Within PBE, InMn2Y2 (#127) is found to have a magnetic moment per atom of 1.03 μB/atom.
Within HSEsol, ReS3SeSn (#156) (at p = 1 GPa) is found to have a magnetic moment per atom of 0.50 μB/atom.
Mn4O8Zn (#12) (under biaxial strain of +1.6% in the (001) plane) was studied in PBE, where its magnetic moment per atom equals 0.15 μB/atom.
Within LDA, MnNi2O3 (#164) (fixed CuNi2O3 cell) is found to have a magnetic moment per atom of 1.03 μB/atom.
TiV3O8 (Cm) (-3.6% biaxial strain in the (001) plane) was studied in WC, where its magnetic moment per atom equals 0.25 μB/atom.
Within r2SCAN, rock-salt gadolinium monosulfide is found to have a magnetic moment per atom of 0.00 μB/atom.
Within LAK, PtCoCu2 (R3m) is found to have a magnetic moment per atom of 0.54 μB/atom.
Within PBEsol, AuCr2GaO4 (#12) (biaxially strained by +2% in the (001) plane, cell otherwise fixed) (remark: not the ground state) is found to have a magnetic moment per atom of 0.70 μB/atom.
Within optB88-vdW, HfTe6TiV (#156) is found to have a magnetic moment per atom of 0.13 μB/atom.
Within PW91, SrYCoO4 (Cmmm) (Amm2 order with 67% unlike pairs) is found to have a magnetic moment per atom of 0.04 μB/atom.
BrClTi (#74) was studied in LDA+U, where its magnetic moment per atom equals 0.67 μB/atom.
Within r2SCAN, CoS2O5 (C2/c) is found to have a magnetic moment per atom of 0.00 μB/atom.
Within r2SCAN, Li3Mn2Ni2O8 (P-1) is found to have a magnetic moment per atom of 0.60 μB/atom.
Within PBEsol, Fe2SeTe (#187) (+3% axial strain along [1-100] at fixed cross-section) is found to have a magnetic moment per atom of 0.91 μB/atom.
Within vdW-DF-cx, Ba2FeTaO6 (barium iron tantalate) (#123) (under biaxial strain of -2% in the (001) plane) (remark: not the ground state) is found to have a magnetic moment per atom of 0.40 μB/atom.
FeGeIr3Ni3 (#99) was studied in PBE (remark: not the ground state), where its magnetic moment per atom equals 0.46 μB/atom.
Within PBE, CoFe (C2/m) is found to have a magnetic moment per atom of 2.19 μB/atom. In the lab, CoFe (Pm-3m) shows a saturation moment per atom of 2.4 μB (nearly complete atomic order).
CoFeSi (#164) (under biaxial strain of +2.4% in the (0001) plane) was studied in PBE, where its magnetic moment per atom equals 0.98 μB/atom.
CoZn3O4 (Pm) was studied in PBEsol+U, where its magnetic moment per atom equals 0.00 μB/atom.
CoGeLa2O6 (#123) was studied in PBEsol, where its magnetic moment per atom equals 0.15 μB/atom.
Co4TiW (#216) (under biaxial strain of +0.75% in the (111) plane) was studied in PBE, where its magnetic moment per atom equals 0.28 μB/atom.
Within r2SCAN, LuMn2Sb2 (#164) is found to have a magnetic moment per atom of 0.00 μB/atom.
Within AM05, K2LiOs2O6 (R-3) is found to have a magnetic moment per atom of 0.09 μB/atom.
Within SCAN, CoFeMnPd (#99) is found to have a magnetic moment per atom of 0.10 μB/atom.